{"compound": "CoPd6Al", "space_group": "P4/mmm", "method": "r²SCAN", "remark": "not the ground state", "volume [Å³/atom]": 14.4}
{"compound": "TiMgN2", "space_group": "I4_1/amd", "method": "GGA-PBEsol", "density of states within about 0.2 eV of the Fermi level [states/eV per atom]": 0.028}
{"compound": "LaSc3S6", "space_group": "Imm2", "method": "r²SCAN", "mean electron effective mass [m_e]": 0.70}
{"compound": "AlGa5P2As4", "space_group": "Pmm2", "system": "+3.6% shear strain between [010] and [001]", "method": "GFN1-xTB (tight binding)", "energy relative to the unstrained cell [meV/atom]": 3.478, "shear stress [GPa]": 1.421}
{"compound": "VCo6Ge", "space_group": "P4/mmm", "system": "-1% biaxial strain in the (001) plane", "method": "PBEsol+DMFT", "largest lasting moment of a d shell in the paramagnet [μB]": 0.764, "largest instantaneous moment of a d shell [μB]": 1.846, "mass enhancement of the quasiparticles": 1.736}
{"compound": "PbCs2ClI3", "space_group": "Immm", "method": "HSE", "theoretical band gap [eV]": 2.59}
{"compound": "FeCoPtAu5", "space_group": "Pmm2", "method": "HSE", "remark": "doubtful: it includes the strain energy of another functional's geometry", "formation energy [eV/atom]": 0.00}
{"compound": "H6VO3F3", "space_group": "R3m", "system": "at 6 GPa", "method": "r²SCAN", "net magnetic moment [μB/atom]": 0.15}
{"compound": "ScPd2Al3", "space_group": "P6/mmm", "method": "r²SCAN", "lowest optical phonon at the zone centre (negative if imaginary) [cm⁻¹]": 48.69}
{"compound": "Zn3Mn2Zr", "space_group": "P4/mmm", "method": "r²SCAN", "remark": "not the ground state", "density of states within about 0.2 eV of the Fermi level [states/eV per atom]": 0.505, "spin polarisation near the Fermi level [%]": -14.17, "largest spin moment on one atom [μB]": 3.786}
{"compound": "Li2KICl2", "space_group": "I-42m", "system": "on the lattice of Li2TlICl2", "method": "HSE", "theoretical smallest direct gap [eV]": 5.611}
{"compound": "Ge3C2", "space_group": "I-4m2", "method": "r²SCAN", "density of states within about 0.2 eV of the Fermi level [states/eV per atom]": 0.252}
{"compound": "chalcopyrite MgGeAs2", "system": "at 0.5 GPa", "method": "WC", "mean electron effective mass [m_e]": 0.06}
{"compound": "InV2FeN", "space_group": "P4/mmm", "method": "rMGGAC", "net magnetic moment [μB/atom]": 0.44}
{"compound": "Ni2Ta", "space_group": "Fd-3m", "method": "r2SCAN+rVV10", "formation energy [eV/atom]": -0.22}
{"compound": "Se2O", "space_group": "C2", "method": "PET-MAD-S 1.6+D3(BJ) (machine-learned potential)", "volume [Å³/atom]": 20.2}